At the DFT-r2SCAN level, In2Ni4O12RhSb in R3, rhombohedral shows an E_f of -1.30 eV/atom.